Computed values

compound  symmetry  case  functional  remark  result
vacancy-ordered double perovskite rubidium chloroplatinate  -  +0.5% biaxial strain in the (001) plane  r²SCAN  doubtful  electron effective mass 0.76 mₑ
GaBP₂  P4̄m2, #115  -  GW (G0W0 from HSE06)  -  calculated min. direct gap 1.790 eV
InGa₄Al₂As₇  R3m, #160  -  r²SCAN  -  calculated energy gap 0.76 eV
Ga₃AlSe₃S  P3m1, #156  -  r2SCAN+D3(BJ)  -  strong optical absorption onset E_onset at 10 μm⁻¹ 3.177 eV; reflectance at 589 nm 23.43 %; real part of the complex refractive index at 589 nm 2.876; extinction coefficient k at 589 nm 0.039; real part of the complex refractive index at 193 nm 1.940; extinction coefficient k at 193 nm 2.227
CaTl₂Se₂O₈  R3̄m, #166  -  r²SCAN  doubtful: two programs disagree under PBEsol  electron effective mass 0.73 mₑ
Pb₂MgZnSe₄  Pmmm, #47  -  OFR2  doubtful: it includes the strain energy of another functional's geometry  heat of formation -0.60 eV/atom
Ta2AgCo3Ni2  Cmmm  -  r²SCAN  -  N(E) within ~0.2 eV of E_F 0.309 states/eV per atom; shear modulus (VRH average) 111.2 GPa; Young's modulus (Voigt–Reuss–Hill average) 286.9 GPa; VRH Poisson's ratio 0.290; polycrystalline longitudinal sound velocity 5.474 km/s; v_t (polycrystal) 2.978 km/s
Mo₂VSe₆  C2/m, #12  -  optB88-vdW  -  total magnetic moment per atom 0.05 μ_B/atom
MnNi₂As  P4/mmm, #123  -2.4% biaxial strain in the (001) plane  vdW-DF  -  N(E) within ~0.4 eV of E_F 0.566 states/eV per atom; maximum spin magnetic moment on a single atom 2.852 Bohr magnetons
HfRu₂Cu  P4/mmm, #123  -  mBEEF  -  atomic volume 14.3 A^3/atom
HfIrCuIn  F4̄3m, #216  -  r²SCAN  -  stiffness matrix element C44 80.59 GPa; VRH Poisson's ratio 0.379; polycrystalline longitudinal sound velocity 4.162 km/s; v_t (polycrystal) 1.835 km/s; Debye temperature Θ_D from the average sound velocity 241.5 K
In₂AsAl₂P₅  I4̄m2, #119  -  r2SCAN+SOC  -  atomic volume 22.7 A^3/atom
AgCu2Ga5  Cm  on the lattice of AgCu2Al5  GGA-PBEsol  -  N(E) within ~0.2 eV of E_F 0.306 states/eV per atom
Ti₄SnS₆Se₄  P3m1, #156  at 0.5 GPa  r2SCAN+rVV10  -  unit-cell edge length a 3.520 Å; cell length c 29.32 Å; calculated density 4.319 g/cm3; mean nearest-neighbour distance 2.485 Å; average Ti-site bond length (6 nearest neighbors) 2.483 Å
LiAg₂PSe₄  I4̄, #82  -  HSE  -  calculated energy gap 1.94 eV
MnCoAl4O8  F-43m  -  PET-OMat-S (machine-learned potential)  not the ground state  frequency of the lowest Γ-point optical mode (negative values denote imaginary frequencies) 179.6 1/cm